{"formula": "scheelite-type ScVO4", "case": "+0.75% (001) biaxial strain", "xc": "r2SCAN meta-GGA", "εzz (z normal to the (001) plane) [%]": -0.692}
{"formula": "Nb8Ag", "sg": "I4/mmm", "case": "-0.5% (001) biaxial strain", "xc": "r2SCAN meta-GGA", "εzz (z normal to the (001) plane) [%]": 0.536}